With BEEF-vdW on rescaled rev-vdW-DF2 geometries, we obtain for Ni in place of one Ti atom 3.1 Å below the Si/Ti-terminated TiSi(210) surface (axes b < c < a) (remark: the same calculation in rev-vdW-DF2 missed its lab check on pure metals) a substitution energy relative to bulk Ti and ferromagnetic bulk Ni of 2.06 eV and a solute segregation energy (zero at the corresponding site 5.1 Å deep, negative where this site is more stable) of -0.03 eV.
With rev-vdW-DF2, we obtain for one rhodium atom incorporated on the silicon sublattice of CoSi at 4.4 Å below the Co/Si-terminated (100) face (remark: this method missed its lab check on pure metals; the clean slab may be magnetic) a Rh-for-Si substitution energy vs. solid rhodium and silicon of 2.16 eV.
Calculations on substitutional Pt replacing one Si atom in the outermost plane of the Si-terminated C49-TiSi₂(021) surface (lattice parameters a < c < b) with r²SCAN+rVV10 on rescaled rev-vdW-DF2 geometries (remark: the same calculation in rev-vdW-DF2 missed its lab check on pure metals; the real surface would probably be partly covered by its own adatoms) yield a Pt-for-Si substitution energy vs. solid platinum and silicon of -0.09 eV and a solute segregation energy (zero at the corresponding site 5.4 Å deep, negative where this site is more stable) of -0.43 eV.
With PBEsol on r²SCAN geometries, we obtain for an Ag atom occupying an W site in amorphous W₅₀Si₂₀N₃₀ (site average) (remark: not checked against measurements; a learned potential made the glass; the glass settled further at some sites) a substitutional defect formation energy (bulk Ag and bulk W reservoirs) of 2.06 eV.